formula, symmetry, system, theory, remark, result
ordered Hf0.5Zr0.5O2 (110) surface, I41/amd, 3.6 Å thin film, HSE12s, -, ionization energy 7.06 eV
Ga4NP2Sb, P3m1, -, r²SCAN, -, calculated band gap 0.00 eV
CsCuS, Cmcm, -, r²SCAN, -, volume 33.8 Å³ per atom
Cr2Ir, Fd-3m, "neutral V_Cr, 24-atom simulation cell", vdW-DF-cx+U, -, density of states within about 0.4 eV of the Fermi level 0.677 states/eV per atom
Sr2IrAuIn4, Amm2, -, HSE06, -, density of states within about 0.4 eV of the Fermi level 0.393 states/eV per atom
HfCo2P2 (11-20) surface, P-3m1, 12.7 Å thin film, PBEsol+DMFT, -, largest lasting moment of a d shell in the paramagnet 0.418 μB; largest instantaneous moment of a d shell 1.444 μB; mass enhancement of the quasiparticles 1.359
InGa2YSc2N6, Amm2, -, r²SCAN, -, volume 13.6 Å³ per atom
MgHfN2, P3m1, -, HSE06, doubtful, hole mass (harmonic mean over directions) 0.504 m_e
TiTa2Mo6 (11-20) surface, P-31m, 7.7 Å thin film, r²SCAN, -, density of states within about 0.2 eV of the Fermi level 0.865 states/eV per atom
YNiCuZn (11-20) surface, R3m, 8.3 Å thin film, PET-OMat-S (machine-learned potential), -, surface energy 1.32 J/m²
Rh3BSn, I4/mcm, "(100) surface, 8.6 Å film", r²SCAN, -, density of states within about 0.2 eV of the Fermi level 0.438 states/eV per atom
Mo3S3SeTe2, Cm, -, r²SCAN+D3(BJ), -, formation energy -0.73 eV per atom
U2IrC2, I4/mmm, "neutral H_i, 25-atom simulation cell", GGA-PBEsol, -, density of states within about 0.4 eV of the Fermi level 1.536 states/eV per atom; spin polarisation near the Fermi level 37.88 %; net spin moment of the cell 7.834 μB; largest spin moment on one atom 0.728 μB
In7As5Sb2, I-4m2, "Pb_In (site 4 of 4), on 1 of 14 sublattice sites", LDA, doubtful: it includes the strain energy of another functional's geometry, substitution energy 1.12 eV
Sr2Zn4In3Ge, C222, "Hg_Zn (site 2 of 3), on 1 of 12 sublattice sites", PET-OMat-S (machine-learned potential), -, substitution energy 0.03 eV
Mg6VFeO8, P4/mmm, "neutral vanadium on the magnesium site (site 1 of 3), 32-atom simulation cell", PBEsol+SOC, -, "density of states within about 0.4 eV of the Fermi level 0.361 states/eV per atom; net spin moment of the cell 15.37 μB; largest spin moment on one atom 3.298 μB; largest orbital moment on one atom, in size 0.088 μB"